crystal & space group & case & functional & remark & phonon mean free path at 50% cumulative thermal conductivity [nm] \\
\hline
ZnInGaO₄ & R3m & point defect Si_In, ordered model, q = +1, n_def = 1×10²⁰ cm⁻³, T = 300 K, BTE-RTA without phonon-carrier scattering & PBEsol (partly with r2SCAN force constants) + T-matrix and Boltzmann transport & the same calculation in r2SCAN missed its lab check on dopants that give free carriers; the defect's scattering is probably a little low; the real, disordered material conducts heat much less well & 200 \\